Calculated properties

At the HSE06 level, In2 Li1 Sb1 Te2 (No. 119) (-0.75% isotropic strain within the (110) plane) (remark: without LO-TO splitting) shows a maximum zone-center phonon frequency (no LO-TO splitting) of 321 cm^-1. At the vdW-DF2 level, MoN2F4 (P-1) (at 4 GPa) shows a cell volume per atom of 14.1 A^3/atom.